Simulation summary

DFT-HSE06 predicts that Ca on Ga's site next to Sn on Ga's site in wurtzite GaN [P63mc] (charge +1, spin 1/2, about C1 symmetry, nucleus: Ga with 4 N at 1.92 to 1.96 Å, 1.96 Å from the atom with the most spin) (remark: the isotropic part lacks core polarization) has a gallium-69 contact hyperfine constant of -96.1 MHz and a b(⁶⁹Ga) (axial hf term, A∥ = a + 2b) of 1.32 MHz.
PBEsol on HSE06 geometries gives the lithium-vacancy pair (Li_Ga–Vac_O) in beta-gallium sesquioxide [No. 12] (charge +1, spin 1/2, on the Ga site with 4 O at a mean 1.84 Å and the O site with 3 Ga at a mean 1.91 Å, about C1 symmetry, nucleus: Ga with 4 O at 1.83 to 1.86 Å, 3.34 Å from the atom with the most spin) (remark: the isotropic part lacks core polarization) a gallium-69 contact hyperfine constant of -22.6 MHz and a b(⁶⁹Ga) (axial hf term, A∥ = a + 2b) of 0.67 MHz.